Calculated properties

PBE predicts that GeBiInTe4 (space group I-4m2, #119) (pressure: 2 GPa) has a volumetric change of -4.661 %.
PET-OMat-S (machine-learned potential) predicts that HfNbTiN3 (space group P3m1, #156) has a formation enthalpy of -1.51 eV atom⁻¹.